When antipolar orthorhombic (Pbca) HfO2 with Al on 6.25% of the cation sites and compensating vacancies on 1.56% of the O sites, with the dopants filling adjacent cation planes in turn, normal to the polar phase's c axis (fully relaxed Hf30Al2O63 supercell) is calculated with HSE06 on r2SCAN+rVV10 geometries (remark: not checked against measurements), the theoretical band gap (counting any defect levels) is 5.94 eV.
We ran optB88-vdW//r2SCAN+rVV10 on the reaction EtSH → SEt* + H* (by S-H scission; EtSH = ethanethiol) on bare (110) face of molybdenum (cell footprint 1.12 nm²) (remark: r2SCAN+rVV10 missed its lab check on barriers) and found that its activation barrier (from the adsorbed state) is 0.18 eV and its transition-state energy (relative to the separated reactants) is -1.51 eV.
We ran ωB97M-V//ωB97X-D3(BJ) on the unimolecular decomposition of SiH2I2(g) to SiHI2(g) and H(g) (remark: not checked against measurements) and found that its bond dissociation energy at 0 K is 3.70 eV.
We ran rev-vdW-DF2//r2SCAN+rVV10 on the reaction Sc* + SiCl4(g) → [1 Si in Sc's place, with 1 Cl adsorbed]* + ScCl3(g) at a top Sc atom (originally bonded to 5 O) on bare bixbyite Sc2O3(111) (1.67 nm² cell) (remark: not checked against measurements) and found that its reaction energy of the conversion is -0.92 eV.
We ran ωB97X-D3(BJ) on the gas-phase ligand exchange Pt(acac)2 + AlH(CH3)2 → PtH(acac) + Al(acac)(CH3)2 (acac: acetylacetonate) and found that its reaction entropy at 298 K and 1 bar is 42.8 J/(mol K) and its zero-point contribution to the reaction enthalpy is -0.4 kJ/mol.
We ran GGA-PBEsol on the band of the bend of OH bonded to Ru and Si (one mode per cell) at the reacting site after the step O-H* + Ru(EtCp)(dmpd) → O-Ru(EtCp)* + Hdmpd (dmpd = 2,4-dimethylpentadienyl) on α-cristobalite SiO2(101) with a single-silanol density of 4.9 nm⁻² (cell covering 1.6 square nanometres) (remark: not checked against measurements; the product may have lower forms) and found that its infrared intensity (per cell, field normal to the surface) is 9.2 km/mol.
When an O atom (bonded to 2 In and 2 Zn at 1.95 to 2.26 Å) in amorphous InZnO_x (In/Zn = 5/1) (sample 1, generated by quenching, no defect introduced) is calculated with HSE06 on r2SCAN geometries (remark: such values missed their lab check; a learned potential made the glass), the quadrupole coupling C_Q of ¹⁷O is 3.34 MHz.
When the reaction HfCp(NMe2)3 → C11H22HfN3* + H* (by C-H scission; HfCp(NMe2)3 = (cyclopentadienyl)tris(dimethylamido)hafnium) at a full inhibitor layer of methanesulfonic acid (bound by MeSO3H → CH3SO3* + ½ H2; 5.4 per nm²) on bare (111) face of copper (cell footprint 1.48 nm²) is calculated with r2SCAN+rVV10 (remark: a spectator ligand has slipped on or left its metal; an unconfirmed saddle; the inhibitors move aside, over an unknown barrier; the reference layer relaxed to a lower form), the reacting C-H distance at the transition state is 1.50 Å, the reacting H-Cu distance at the transition state is 2.74 Å and the reacting C-Cu distance at the transition state is 3.28 Å.